Computed values

1. monoclinic Ge₁₁Si (Cm), (010) in-plane biaxial strain of +1%, no out-of-plane cell relaxation: PET-OMAD-S (machine-learned potential) energy relative to the unstrained structure 2.237 meV/atom, mean biaxial stress (tension positive) 1.551 GPa
2. tetragonal zirconium dioxide, (001) in-plane biaxial strain of -2.4%, no out-of-plane cell relaxation: PBEsol energy relative to the unstrained structure 26.07 meV/atom, mean biaxial stress (tension positive) -15.95 GPa
3. Rb2KVF6 (Fm-3m), -3.6% uniaxial strain along [111], other dimensions held: PET-OMat-S (machine-learned potential) energy relative to the unstrained structure 3.936 meV/atom, σ (uniaxial, tension positive) -1.954 GPa
4. HfSSe (P3m1), +1.5% uniaxial strain along [1-100]: PBE+D3(BJ) energy relative to the unstrained structure 1.911 meV/atom, σ (uniaxial, tension positive) 1.839 GPa
5. monoclinic MnZnS₂ (Cm), +1.5% (010) biaxial strain: PET-OMat-S (machine-learned potential) energy relative to the unstrained structure 3.126 meV/atom, mean biaxial stress (tension positive) 1.590 GPa
6. AlN (aluminum nitride), +1.6% axial strain in the [11-20] direction: MEAM (force field) energy relative to the unstrained structure 1.199 meV/atom, σ (uniaxial, tension positive) 1.838 GPa
7. cubic Mg₃ZnO₄ (Pm-3m), +0.8% (001) biaxial strain: PBE energy relative to the unstrained structure 0.938 meV/atom, mean biaxial stress (tension positive) 2.122 GPa
8. monoclinic Ge₅Si₃ (Cm), +3% axial strain in the [100] direction: PBEsol energy relative to the unstrained structure 8.859 meV/atom, σ (uniaxial, tension positive) 4.326 GPa
9. trigonal Al₃PAs₂ (P3m1), +0.5% (11-20) biaxial strain: PET-MAD-S 1.6 (machine-learned potential) energy relative to the unstrained structure 0.565 meV/atom, mean biaxial stress (tension positive) 0.786 GPa
10. trigonal PbSi₂C₂Sn (P3m1), -3.6% axial strain in the [0001] direction: rev-vdW-DF2 (remark: doubtful) energy relative to the unstrained structure 7.808 meV/atom
11. monoclinic IrPt₂NiSi₄ (Pm), -1.5% (100) biaxial strain: PET-OMat-S (machine-learned potential) energy relative to the unstrained structure 6.130 meV/atom, mean biaxial stress (tension positive) -4.706 GPa
12. Pt3Zn3SnSb (Pmm2), +0.75% biaxial strain in the (100) plane: PET-MAD-S 1.6 (machine-learned potential) (remark: doubtful: it relaxed to a cell whose proportions differ from the given one's by over 8%) energy relative to the unstrained structure 0.631 meV/atom, mean biaxial stress (tension positive) 0.810 GPa
13. PbSb2O6-type strontium metaantimonate, -3.6% (0001) biaxial strain: LAK energy relative to the unstrained structure 38.24 meV/atom, mean biaxial stress (tension positive) -11.69 GPa
14. tetragonal Mg₂SSe (P-4m2), ε = +1.6% along [001], all other strain components zero: LDA energy relative to the unstrained structure 1.256 meV/atom, σ (uniaxial, tension positive) 1.031 GPa
15. rhombohedral Ti₄WC₅ (R-3m), +0.8% (0001) biaxial strain: GFN1-xTB (tight binding) energy relative to the unstrained structure 1.831 meV/atom, mean biaxial stress (tension positive) 3.813 GPa
16. GaAlAs2 (Cm), +2% biaxial strain in the (001) plane, other dimensions held: PET-OMat-S (machine-learned potential) energy relative to the unstrained structure 8.663 meV/atom, mean biaxial stress (tension positive) 2.796 GPa
17. orthorhombic Tl₂Cu₂SnS₄ (Ibam), (100) in-plane biaxial strain of +2.4%, no out-of-plane cell relaxation: PBEsol energy relative to the unstrained structure 5.021 meV/atom, mean biaxial stress (tension positive) 1.607 GPa
18. orthorhombic Cu₄Mn₄PAs₃ (Amm2), -1% (001) biaxial strain: MACE-MPA-0 (machine-learned potential) (remark: not the ground state) energy relative to the unstrained structure 0.693 meV/atom, mean biaxial stress (tension positive) -0.820 GPa
19. monoclinic Ru₄PtCu₄Al₃ (Cm), +1% (001) biaxial strain: MACE-MPA-0 (machine-learned potential) energy relative to the unstrained structure 1.960 meV/atom, mean biaxial stress (tension positive) 1.962 GPa
20. tetragonal SmB₅P (P4mm), +2.4% axial strain in the [001] direction: SevenNet-0 (machine-learned potential) energy relative to the unstrained structure 0.651 meV/atom, σ (uniaxial, tension positive) 0.908 GPa
21. CdP2 (I4122), +3% shear strain between [110] and [001]: SevenNet-0 (machine-learned potential) energy relative to the unstrained structure 1.028 meV/atom, tangential stress 0.476 GPa
22. cubic Al₃GaSb₄ (P-43m), +2% (001) biaxial strain: PBE energy relative to the unstrained structure 5.826 meV/atom, mean biaxial stress (tension positive) 1.495 GPa
23. graphite (carbon) (P6₃/mmc), +2% (0001) biaxial strain: GFN1-xTB (tight binding) energy relative to the unstrained structure 30.20 meV/atom, mean biaxial stress (tension positive) 27.15 GPa
24. orthorhombic MnFeNi₂ (Imm2), +1% (001) biaxial strain: MEAM (force field) energy relative to the unstrained structure 1.449 meV/atom, mean biaxial stress (tension positive) 1.961 GPa
25. orthorhombic Co₃Al₂GeO₈ (Imm2), -1.5% axial strain in the [100] direction: rigid-ion Morse (force field) energy relative to the unstrained structure 1.513 meV/atom, σ (uniaxial, tension positive) -3.323 GPa
26. ZnTe (zinc telluride), +1.6% (001) biaxial strain: bond-order (force field) energy relative to the unstrained structure 2.719 meV/atom, mean biaxial stress (tension positive) 0.956 GPa
27. cubic Li₂PtGa (F-43m), +3% (110) biaxial strain: SevenNet-l3i5 (machine-learned potential) energy relative to the unstrained structure 9.823 meV/atom, mean biaxial stress (tension positive) 3.488 GPa
28. Pb2ZrNbO6 (Fm-3m), +0.8% biaxial strain in the (001) plane: PET-MAD-S 1.6 (machine-learned potential) energy relative to the unstrained structure 2.026 meV/atom, mean biaxial stress (tension positive) 2.871 GPa
29. monoclinic HfTiNb₂N₄ (P2/m), +0.75% (001) biaxial strain: MACE-MPA-0 (machine-learned potential) energy relative to the unstrained structure 1.177 meV/atom, mean biaxial stress (tension positive) 2.259 GPa
30. trigonal YInGa₂O₆ (P-3m1), -1.5% (0001) biaxial strain: PET-OMAD-S (machine-learned potential) energy relative to the unstrained structure 4.253 meV/atom, mean biaxial stress (tension positive) -3.931 GPa
31. rhombohedral In₃GaO₆ (R3), -2.4% (11-20) biaxial strain: PBEsol energy relative to the unstrained structure 11.64 meV/atom, mean biaxial stress (tension positive) -6.721 GPa
32. MgZnO2 (P4/mmm), +3% biaxial strain in the (001) plane, other dimensions held: rigid-ion Morse (force field) energy relative to the unstrained structure 19.11 meV/atom, mean biaxial stress (tension positive) 9.949 GPa